Simulation summary

formula  case  functional  result
aqueous [Ru(HO$_2$)(OH)(H$_2$O)$_4$]²⁺ ion  octahedral, triplet, ligand bound by 1 O, protonated at O; ligand, in any protonation state: peroxide  B3LYP-D4/C-PCM with no outer waters  d(Ru–O_ligand) 1.889 Å; bond distance between ruthenium and the hydroxyl oxygen 1.869 Å; distance from Ru to the nearest coordinated water oxygen 2.051 Å; longest Ru–OH2 bond length 2.118 Å
Ru(HO$_2$)(OH)$_4$(H$_2$O)⁻ (aq)  octahedral, triplet, ligand bound by 1 O, protonated at O; ligand, in any protonation state: peroxide  B3LYP-D4/C-PCM with no outer waters  d(Ru–O_ligand) 1.957 Å; shortest Ru–O(hydroxide) distance 1.953 Å; largest Ru–O(hydroxido) bond distance 1.995 Å; bond length R(Ru–OH₂) 2.193 Å